Calculated properties

Task: estimate the hybrid DFT (HSE06) result for Se at the O position (Se_{O}) in rutile VO₂ (P4₂/mnm) (1 in 16).
Answer: total spin magnetic moment of the cell 6 μB and largest atomic spin magnetic moment 1.183 μB

Task: estimate the DFT (r2SCAN) result for S substituting for C (next to 2 Hf, 3 Ta and 1 V) in HfTa4VC4 (P2/m) (1 in 16).
Answer: unit-cell parameter a 5.436 Å, cell length b 3.152 Å, cell length c 7.700 Å, average bond length at the dopant site (6 nearest neighbors) 2.375 Å and ΔV_atom/V_atom 1.816 %